Compound  Symmetry  Functional  Density [g/cm³]  Cohesive energy [eV/atom]
CsSb4O6Cl  P6/mmm  r2SCAN+rVV10  4.59  4.05